Computed values

[HSE] 4H-SiC in P63mc, Al on Si's site next to a vacancy of Si (remark: Al_Si–v_Si can rearrange into a lower defect): total magnetic moment in charge state -2 = 3 μ_B
[r2SCAN+rVV10] La4Bi3 in I-43d, cubic, neutral vacant Bi site, at the Bi-rich extreme: formation energy = 3.84 eV
[r2SCAN with HSE06 band edges] ZnAl10O16 in R3m, rhombohedral, Cl substituting for O, 9b (0.17, 0.83, 0.76) (remark: further charges may be stable): no. of unpaired e⁻ (charge +1) = 0.00, no. of unpaired e⁻ (charge 0) = 1
[r²SCAN] NdPt5 in P6/mmm, (10-11) surface, ending in Pt over Pt and NdPt2: work function = 4.91 eV
[r2SCAN with HSE06 band edges] BiTeO4 in C2, monoclinic, N substituting for O, Wyckoff position 4c at (0.1, 0.3, 0.36), growth conditions giving the defect its lowest formation energy: defect formation energy at mid-gap = 3.68 eV
[r2SCAN+rVV10] LiSb2F7 in Pnma, orthorhombic: E_exf = 53.2 meV/Å², exfoliation energy = 105 meV/atom, interlayer binding energy without relaxation of the isolated layer = 68.8 meV/Å²
[r²SCAN] AlN, Ge_i migration, wurtzite, net charge 0 (remark: this method missed its lab check): migration energy within the (0 0 1) plane = 1.10 eV
[r²SCAN] delafossite LuAgO2, (01-15) surface plane, terminated by half a layer of Ag, with O beneath: surface energy = 1.08 J/m²
[r2SCAN with HSE06 band edges] gurimite (Ba3V2O8), H in an interstitial position (remark: further charges may be stable): ZPL (h⁺ capture at q = 0) = 4.08 eV, structural relaxation energy after a defect of charge 0 captures a hole = 1.12 eV, average phonon energy ⟨ħω⟩ for hole trapping at a defect of charge 0 = 79 meV, S (Huang–Rhys, lower bound) for h⁺ capture at q = 0 = 14.2, classical barrier ΔE_b for non-radiative hole capture in the 0 charge state = 1.96 eV, emission maximum assuming radiative hole capture by a center of charge 0 = 2.96 eV
[r2SCAN+rVV10 with HSE06 band edges] MgZnSe2 in I-42d, Se on Zn's site (remark: further charges may be stable): no. of unpaired e⁻ (charge +2) = 0.00, no. of unpaired e⁻ (charge +1) = 1, no. of unpaired e⁻ (charge 0) = 0.00, no. of unpaired e⁻ (charge -2) = 0.00
[r2SCAN+rVV10 with HSE06 band edges] K8At5Br3 in R-3m, Br on At's site, site 3b at 0 0 0.5, in the growth that favours it most: formation energy at the VBM for charge state 0 = -0.09 eV
[r²SCAN] Rb2LuSi4O10F in P21/m, monoclinic, neutral vacant F site, Wyckoff position 2e at (0.32, 0.25, 0.75), F-rich limit: formation energy = 6.86 eV
[r2SCAN+rVV10 with HSE06 band edges] Nb2Se9 in P-1, triclinic, H in an interstitial position, at the allowed chemical potentials that minimize its formation energy: defect formation energy at mid-gap = 0.90 eV
[r²SCAN] EuMoO4F in P21/c, neutral O vacancy, site 4e at 0.5 0.07 0.66, O-rich: formation energy of the unrelaxed defect = 4.02 eV, net moment change = 2 μ_B
[r²SCAN] Tb5Tl3 in I4/mcm, tetragonal, (110) surface plane, terminated by half a layer of Tb, with Tl beneath: work function = 3.37 eV
[r2SCAN with HSE06 band edges] CaAl4O7 in C2/c, Mg on Al's site, site 8f at 0.12 0.44 0.74, in the growth that favours it most (remark: further charges may be stable): formation energy at the VBM for charge state 0 = 1.70 eV, formation energy at the VBM for charge state -1 = 3.57 eV
[r2SCAN with HSE06 band edges] HgBeSe2 in I-42d, tetragonal, Li substituting for Hg, at the allowed chemical potentials that minimize its formation energy (remark: further charges may be stable): formation energy at the VBM for charge state -1 = 0.80 eV
[r²SCAN] SrSi(AsO4)2 in C2/m, monoclinic, (112) surface plane, O-terminated, with O and As beneath: calculated E_g,surf = 3.31 eV
[r²SCAN] (Hf0.25Zr0.75)2CuSb3 in P-4m2, tetragonal, random alloy: enthalpy of mixing = -0.1 meV/atom, interaction parameter Ω = -0.002 eV per shared site, mass per unit volume = 8.22 g cm⁻³, volume in excess of the Vegard's law prediction = 0.0 %
[r2SCAN with HSE06 band edges] La2Zn2O5 in Pnma, orthorhombic, Mg substituting for La, at the allowed chemical potentials that minimize its formation energy: defect formation energy at mid-gap = 0.18 eV
[DD-RSH-CAM] Li4GeO4 in Cmcm, orthorhombic, Fe substituting for Li, on the 8g position, fractional coordinates 0.15, 0.27, 0.25: (+1/+2) thermodynamic transition level above the valence band edge = 3.33 eV, (+1/+2) thermodynamic transition level below the conduction band edge = 5.33 eV, (0/+1) thermodynamic transition level above the valence band edge = 7.35 eV, (0/+1) thermodynamic transition level below the conduction band edge = 1.31 eV, (-2/0) thermodynamic transition level above the valence band edge = 7.97 eV, (-2/0) thermodynamic transition level below the conduction band edge = 0.68 eV
[r2SCAN with HSE06 band edges] Pa3Rh3Sb4 in I-43d, Pa vacancy: no. of unpaired e⁻ (charge -1) = 0.00, no. of unpaired e⁻ (charge -2) = 1, no. of unpaired e⁻ (charge -3) = 2
[r²SCAN] YWN3 in C2/c, monoclinic, (001) surface plane, N-terminated, with 2 N beneath, from the bulk band edges: ionization energy = 6.15 eV
[r²SCAN] Y4RhAl in F-43m, (111) surface, ending in 3 Y over RhAl3 and, on the other side, ending in 4 Y over 3 Rh: avg. surface energy γ_s = 1.30 J/m², mean tensile surface stress averaged over in-plane directions = 1.3 N/m
[r2SCAN with HSE06 band edges] Zn2MoO4(TeO3) in P21, monoclinic, Zn-on-Te antisite: no. of unpaired e⁻ (charge +3) = 1, no. of unpaired e⁻ (charge +2) = 2, no. of unpaired e⁻ (charge +1) = 1, no. of unpaired e⁻ (charge 0) = 0.00, no. of unpaired e⁻ (charge -1) = 1, no. of unpaired e⁻ (charge -2) = 0.00
[r2SCAN+rVV10 with HSE06 band edges] alpha-SnO in P4/nmm, Cl on O's site, in the growth that favours it most (remark: further charges may be stable): defect formation energy at mid-gap = 2.35 eV
[r²SCAN] AuSnIrS3 in Cmcm, orthorhombic, (001) surface plane, terminated by half a layer of AuSnS, with S beneath: surface energy = 0.54 J/m²
[HSE] Cs3AlGe2O7 in C2/c, monoclinic, (110) surface plane, terminated by half a layer of Cs4O2, with Ge beneath, from the bulk band edges: ionization energy = 4.88 eV
[HSE] periclase (MgO), Ti-vacancy pair (Ti_Mg–Va_Mg): association energy (Fermi level at the valence band maximum, energy cost of separating the pair) = 0.27 eV, association energy (Fermi level in the middle of the gap, energy cost of separating the pair) = 1.77 eV, association energy (Fermi level at the conduction band minimum, energy cost of separating the pair) = 0.17 eV, association energy (neutral pair from neutral constituents, energy cost of separating the pair) = 8.18 eV
[HSE] monoclinic Ga2O3, F-O pair (F_O–O_i) (remark: F_O–O_i(-1) has rearranged away from the named sites): association energy (Fermi level in the middle of the gap, energy cost of separating the pair) = 0.45 eV, association energy (Fermi level at the conduction band minimum, energy cost of separating the pair) = 2.85 eV
[r²SCAN] GdB6 in Pm-3m, (100) surface, ending in Gd over B: work function = 2.48 eV; vs measured: GdB6 (Pm-3m): work function = 2.9 eV
[HSE] Sr4SnO6 in R-3c, rhombohedral, (11-20) surface plane, terminated by 2 Sr, with 2 O beneath, from the bulk band edges: electron affinity (EA) = 0.31 eV